According to GGA-PBE, the (11-20) face of rhombohedral germanium monotelluride (12.7 Å film) has an electron affinity of 4.10 eV. Experimentally, GeTe (R3m) has an electron affinity of 4.2 eV (2e+20 carriers per cm³, from Al-Al2O3-GeTe junction, tunnelling). At the GGA-PBE level, the (11-20) face of Ca2Zn2S3Se (P3m1) (10.4 Å film) shows a mean distance to the nearest neighbour of 2.473 Å, a distance between the film's outermost nuclei of 9.053 Å and a shortest distance between two atoms of 2.272 Å.